the gas-phase protolysis Nb(N(CH3)2)5 + CH3CH(CH3)OH → Nb(CH3CH(CH3)O)(N(CH3)2)4 + HN(CH3)2 was studied in ωB97X-D3(BJ), where its length of the reacting Nb–N bond in the first reactant equals 2.03 Å, its Mayer bond order of the reacting Nb-N bond in the first reactant equals 0.93, its Nb partial charge in the first reactant (Hirshfeld scheme) equals 0.85 e, its R_H–O (reacting bond in reactant 2) equals 0.96 Å and its second-reactant Mayer bond order for the H–O bond that undergoes reaction equals 0.98. the product complex of the gas-phase ligand exchange Nb((CH3)3CN)(N(CH3)2)3 + Si2H6 → NbH((CH3)3CN)(N(CH3)2)2 + CH3N(CH3)SiH2SiH3 (singlet) was studied in ωB97X-D3(BJ), where its Nb–N separation for the bond that undergoes scission in the reaction equals 2.33 Å, its MBO(Nb–N) for the bond broken during the reaction equals 0.32, its Si–H separation for the bond that undergoes scission in the reaction equals 2.23 Å, its MBO(Si–H) for the bond broken during the reaction equals 0.11, its r(Nb–H) for the bond made in the reaction equals 1.87 Å and its Nb–H Mayer BO (bond made in the reaction) equals 0.75.